WNi3Cu2 in Amm2 by r2SCAN => ΔEf 0.08 eV per atom
Ge3MoO6 in C222_1 by r2SCAN+U (remark: the magnetic order is undecided) => net magnetic moment μ 0.20 μB per atom